Computed values

1. Pd<sub>4</sub>In (space group I4/m): r²SCAN E<sub>f</sub> -0.41 eV atom⁻¹
2. CuScTe<sub>2</sub> (space group P3m1): r²SCAN density 5.82 g/cc, energy relative to the most stable decomposition products 27 meV per atom, atomization energy per atom 4.01 eV atom⁻¹